{"compound": "methylated amorphous SiO2 (a model of SiOCH), with 2.8 Si-CH3 and 1.4 OH per nm²", "system": "reaction [C4H9O3P]H* + MoO2Cl2 → [C4H9O3P]MoO2Cl* + HCl at a full inhibitor layer of butylphosphonic acid (bound by BuPO3H2 + OH* → PC4H10O3* + H2O; 0.7 per nm²), 1.45 nm² cell, gas at 10 Pa", "method": "transition-state theory on rev-vdW-DF2//r2SCAN+rVV10", "remark": "not checked against measurements; from a constrained structure, not a true saddle; one patch of a glass that a learned potential made; the constraint may raise the top; the slab may have a lower form; with estimated vibrations", "log10 of the net rate per site in s⁻¹ at 250 °C, for this reaction in the absence of competing ones": 1.8, "log10 of the net rate per site in s⁻¹ at 400 °C, for this reaction in the absence of competing ones": 1.3, "log10 of the net rate per site in s⁻¹ at 550 °C, for this reaction in the absence of competing ones": 1.1}
{"compound": "a-Si3N4 with an areal density of 4.3 per nm² for NH2 and 4.3 per nm² for NH", "system": "reaction [C5H7O2]* + MoCl5 → Cl* + [C5H7O2]MoCl4 at a full inhibitor layer of acetylacetone (enol) (bound by Hacac + NH2* → C5H7O2* + NH3; 3.4 per nm²), less one molecule per cell,, 1.16 nm² cell, gas at 10 Pa", "method": "transition-state theory on rev-vdW-DF2//r2SCAN+rVV10", "remark": "not checked against measurements; its edge-sharing tetrahedra may be unusually reactive; one patch of a glass that a learned potential made; the slab has a lower form; with estimated vibrations", "log10 of the net rate per site in s⁻¹ at 250 °C, for this reaction in the absence of competing ones": -19.9, "log10 of the net rate per site in s⁻¹ at 400 °C, for this reaction in the absence of competing ones": -16.0, "log10 of the net rate per site in s⁻¹ at 550 °C, for this reaction in the absence of competing ones": -13.4}